Simulation summary

methylated amorphous SiO2 (a model of SiOCH), with 2.8 Si-CH3 and 1.4 OH per nm², H2 adsorbed on a full inhibitor layer of (dimethylamino)dimethyl(octyl)silane (bound by SiMe2(nOct)(NMe2) + H* → SiC10H23* + C2H7N; 0.7 per nm²), 1.45 nm² cell by optB88-vdW//r²SCAN+rVV10 (remark: r2SCAN+rVV10 missed its lab check on layers' densities and losses; one patch of a glass that a learned potential made; the slab may have a lower form) => molecular adsorption energy (negative if bound) -0.13 eV
a-TiO2 (4.1 OH/nm²), Mo(C6H6)2 adsorbed, surface cell area 1.46 nm² by rev-vdW-DF2//r²SCAN+rVV10 (remark: not checked against measurements; a structure isn't fully relaxed; an electron probably moves on adsorption; one patch of a glass that a learned potential made; the adsorbed molecule is an ion) => molecular adsorption energy (negative if bound) -1.20 eV
clean (0001) surface of ruthenium, tris(acetylacetonato)iridium adsorbed, surface cell area 1.57 nm² by rev-vdW-DF2//r²SCAN+rVV10 (remark: this method missed its lab check on desorption; crowded by its periodic images; the adsorbed molecule has a nearly broken bond) => molecular adsorption energy (negative if bound) -3.48 eV
Si0.5Ge0.5(100) surface with each dimer's Si bearing OH and its Ge bearing H, on alternate sides of the dimer row, tetrakis(dimethylamido)hafnium adsorbed on a full inhibitor layer of (dimethylamino)trimethylsilane (bound by SiMe3(NMe2) + H* → SiC3H9* + C2H7N; 3.3 per nm²), less one molecule per cell,, surface cell area 1.22 nm² by optB88-vdW//r²SCAN+rVV10 (remark: not checked against measurements; one random arrangement of the alloy) => molecular adsorption energy (negative if bound) -1.06 eV
bare Cu(111), bis(ethylcyclopentadienyl)ruthenium adsorbed on a full inhibitor layer of butyltrihydroxysilane (bound by Si(nBu)(OH)3 → SiC4H11O3* + ½ H2; 5.4 per nm²), 1.48 nm² cell by rev-vdW-DF2//r²SCAN+rVV10 (remark: not checked against measurements; the reference layer relaxed to a lower form) => molecular adsorption energy (negative if bound) -0.45 eV
w-CoO(0001) with a bridging OH density of 5.7 × 10¹⁴ cm⁻² (Co native oxide model), H2O adsorbed on a full inhibitor layer of ethanol (bound by EtOH + OH* → C2H5O* + H2O; 5.7 per nm²), surface cell area 1.40 nm² by optB88-vdW//r²SCAN+rVV10 (remark: r2SCAN+rVV10 missed its lab check on layers' densities and losses; includes a rearrangement of the surface; the reference surface relaxed to a lower form; this method nearly closes the oxide's gap) => molecular adsorption energy (negative if bound) -0.80 eV
a-HfO2 (6.7 OH/nm²), HfCl4 adsorbed on a full inhibitor layer of 1,2-ethanedithiol (bound by ethanedithiol + OH* → C2H5S2* + H2O; 3.3 per nm²), less one molecule per cell,, surface cell area 1.19 nm² by optB88-vdW//r²SCAN+rVV10 (remark: not checked against measurements; one patch of a glass that a learned potential made) => molecular adsorption energy (negative if bound) -1.32 eV
clean (110) surface of tungsten, H2O adsorbed on a full inhibitor layer of N,N-dimethylaniline (bound by PhNMe2 → C8H10N* + ½ H2; 2.0 per nm²), surface cell area 1.48 nm² by RPBE//r²SCAN+rVV10 (remark: r2SCAN+rVV10 missed its lab check on layers' densities and losses) => molecular adsorption energy (negative if bound) 0.02 eV